| crystal | space group | functional | theoretical E$_g$ (monolayer) [eV] |
|---|---|---|---|
| C$_{14}$H$_{10}$CdN$_6$S$_2$ | P-1, triclinic | HSE06 | 2.93 |